Simulation summary

Task: estimate the r²SCAN+rVV10 result for the reaction MoO2Cl2 → MoOCl2* + O* on bare cubic TaN(100), distorted (1.54 nm² cell) (remark: its electronic state is in doubt; other bonds change too; the ideal slab's distortion is peculiar to this cell; the saddle may be that of another motion).
Answer: Bader charge of the reacting Mo atom at the transition state 1.08 e and Bader charge of the reacting O atom at the transition state -0.98 e

Task: estimate the r²SCAN on HSE06 geometries result for the (O_i–H_i) defect complex in bixbyite In2O3 (charge 0, spin 1/2, about C1 symmetry, nucleus: In with 6 O at 2.13 to 2.26 Å, 2.5 Å from the atom with the most spin) (remark: this charge is never the stable one; the isotropic part lacks core polarization).
Answer: isotropic ¹¹⁵In hyperfine coupling a -102 MHz and axial ¹¹⁵In hyperfine coupling b (A∥ = a + 2b) -2.26 MHz